When FrRbSe2S2 [C2/m] is calculated with HSE06 (remark: doubtful: it includes the strain energy of another functional's geometry), the FrRbSe4–FrRbS4 mixing energy (C2/m endmembers as reference) is 25.01 meV per atom.